Simulation summary

| Compound | Space group | Method | Remark | Result |
|---|---|---|---|---|
| Ca2BCN | Cmcm, no. 63 | r2SCAN meta-GGA | - | density 2.68 g/cm³; energy above competing phases -43 meV/atom; cohesive energy 5.38 eV/atom |
| Sn8CuSrBa6O24 | Amm2, no. 38 | r2SCANh | - | computed band gap 2.26 eV |
| Ta2MgO4(101) surface | Pnnm, no. 58 | r2SCAN meta-GGA | - | surface energy 1.86 J/m² |
| Be3SiPS2Cl3 | I212121, no. 24 | r2SCAN+rVV10 | - | bulk modulus 41 GPa |
| Ti2Mg2C | P-3m1, no. 164 | r2SCAN meta-GGA | - | density 3.11 g/cm³; energy above competing phases 0 meV/atom; cohesive energy 4.53 eV/atom; states at Fermi level 0.46 per eV per atom |
| Pd3Se | Cmcm, no. 63 | r2SCAN meta-GGA | - | formation energy -0.19 eV per atom |
| SrNiO3 | P6322 | r2SCAN+U | - | computed least direct gap 2.08 eV |
| Nb2Sn2O7(100) surface | I-42d, no. 122 | r2SCAN meta-GGA | perhaps lowered by a distortion | surface energy 0.44 J/m² |
| MgGa2Se4 | P-3m1 | r2SCAN+rVV10 | - | volume 24.0 Å³ per atom |
| Al6Co8Sr2LiSi2 | P4/mmm, no. 123 | r2SCAN meta-GGA | - | shear modulus 53 GPa; Young's modulus 120 GPa |
| Ir2Nb2Ca(001) surface | I4/mmm, no. 139 | r2SCAN meta-GGA | - | surface energy 1.49 J/m² |
| Al5Mg3BiLa12Se27 | P3, no. 143 | HSE06 hybrid DFT | - | computed band gap 1.82 eV |